DFT (r2SCAN) predicts that rhombohedral Cs<sub>4</sub>Tl<sub>2</sub>O (R-3m, no. 166) has a total spin moment (SOC included) of 0.00 μB per formula unit.
r²SCAN+rVV10 predicts that orthorhombic Sr<sub>3</sub>Ca<sub>4</sub>Bi<sub>4</sub> (Immm, no. 71) has a total spin moment (SOC included) of 1.99 μB per formula unit.
DFT (r2SCAN) gives tetragonal La<sub>5</sub>Sn<sub>3</sub>O (I4/mcm, no. 140) a total spin moment (SOC included) of 0.79 μB per formula unit.
DFT (r2SCAN) predicts that monoclinic La<sub>8</sub>Ir<sub>4</sub>Pt (C2/m, no. 12) has a total spin moment (SOC included) of 0.62 μB per formula unit.
DFT (r2SCAN) predicts that orthorhombic La<sub>3</sub>RhSn (Amm2, no. 38) has a total spin moment (SOC included) of 0.23 μB per formula unit.
DFT (r2SCAN) gives rhombohedral Ba<sub>4</sub>RhRe<sub>2</sub>O<sub>12</sub> (R3m, no. 160) a total spin moment (SOC included) of 0.93 μB per formula unit.
DFT (r2SCAN) predicts that tetragonal La<sub>5</sub>Rh<sub>2</sub>Sb (I4/mcm, no. 140) has a total spin moment (SOC included) of 0.66 μB per formula unit.
DFT (r2SCAN) gives rhombohedral Li<sub>2</sub>AgNp<sub>3</sub>S<sub>8</sub> (R3m, no. 160) a total spin moment (SOC included) of 7.62 μB per formula unit.
DFT (r2SCAN) predicts that monoclinic Ba<sub>5</sub>Au (Cm, no. 8) has a total spin moment (SOC included) of 0.81 μB per formula unit.
r²SCAN+rVV10 gives tetragonal Ni<sub>5</sub>GeTe<sub>2</sub> (I4/mmm, no. 139) a total spin moment (SOC included) of 0.00 μB per formula unit.
DFT (r2SCAN) gives hexagonal Zr<sub>4</sub>AuSnC<sub>2</sub> (P-6m2, no. 187) a total spin moment (SOC included) of 0.57 μB per formula unit.
r²SCAN+U gives triclinic PbU<sub>3</sub>O<sub>8</sub> (P-1, no. 2) a total spin moment (SOC included) of 3.73 μB per formula unit.